N solute at the Σ9(221)[1-10] STGB in fcc Ir, one solute atom per 0.89 nm²; r2SCAN meta-GGA (remark: this method missed its lab check); solute trapping energy at the most stable trap site relative to an interstitial site in bulk Ir, negative if trapped: -1.14 eV